Computed values

formula	space group	case	method	result
Ga₂CuIr₂CrTi₂	No. 115	P-4m2 configuration, 33% heteroatomic pairs	PBEsol	average DOS within approximately ±0.4 eV of the Fermi level 0.740 states/eV per atom; configurational energy relative to the ordered P-4m2 structure containing 100% unlike pairs 119.6 meV/atom
La₄SiSbTe₂	No. 74	-	r2SCAN	average DOS within approximately ±0.4 eV of the Fermi level 0.366 states/eV per atom
CoPdZnO₄ (cobalt palladium zinc oxide)	No. 74	-	r2SCAN	average DOS within approximately ±0.4 eV of the Fermi level 0.341 states/eV per atom
CrPt₆Cu intermetallic	No. 139	-	LDA	average DOS within approximately ±0.4 eV of the Fermi level 1.069 states/eV per atom; electron spin polarization in an energy window around E_F 19.67 %; maximum local spin moment 2.233 Bohr magnetons